Calculated properties

BiSbTe3, free-standing 2D crystal
functional: GLLB-SC
calculated energy band gap: 1.45 eV

TiMoS2Te2 (P-6m2, No. 187), (0001) biaxial strain, ε = +1%
functional: DFT-LDA
calculated energy band gap: 0.00 eV